Task: estimate the LDA on r2SCAN+rVV10 geometries result for a free-standing (010) film of 6 cation layers cut from polar orthorhombic (Pca21) HfO2 (polar axis c, 2×1 cell, bare, doped with 1 Al for Hf and 1 interstitial H per 53 Å² cell, dopants in the second cation layer at the face with the higher vacuum level before doping) (remark: not checked against measurements).
Answer: ΔE_sol(Al) (corundum + H2O in, monoclinic HfO2 out) -0.742 eV per Al and ΔE_vac(doped) − ΔE_vac(undoped), both taken as the originally higher-E_vac face minus the originally lower one -0.33 eV